First-principles data

Crystal  Space group  System  Method  Calculated maximum gap around the Fermi energy [eV]  Calculated HOMO-LUMO energy gap ΔEHL [eV]  Total spin moment per cell [μB]
Sr2GeO4  P21/c, No. 14  Bi substitutional on Sr (8-fold site), site fraction 1/8  DD-RSH-CAM  3.148  3.011  1